{"compound": "PdNiSi2", "space_group": "P21/m", "system": "-0.75% biaxial strain in the (001) plane", "method": "PBE", "average volume per atom [Å3/atom]": 13.6}
{"compound": "TiMo7", "space_group": "P2/m, #10", "method": "PW91", "N(E) within ~0.2 eV of EF [states/eV per atom]": 0.554}